DFT results

Calculations on one impact of a neutral 25 eV He atom on dimerized Si(100) (2×1) with a single H chemisorbed on every dimer atom (incident along the normal, on a line that passes 1.92 Å from Si 1.2 Å below the top and 0.14 Å from Si 2.5 Å below the top, slab at 0 K, depths below the host's highest atom, negative above it) with r²SCAN molecular dynamics (remark: the pseudopotentials make the closest collision's repulsion too low; one trajectory, not a mean) yield a kinetic energy of the projectile at t = 12.1 fs of 9.11 eV, a kinetic energy of the projectile at t = 13.1 fs of 1.17 eV, a kinetic energy of the projectile at t = 18.8 fs of 14.14 eV, a kinetic energy of the projectile at t = 23.6 fs of 15.21 eV, a kinetic energy of the projectile at t = 30.8 fs of 15.38 eV and a kinetic energy of the projectile at t = 35.6 fs of 15.48 eV.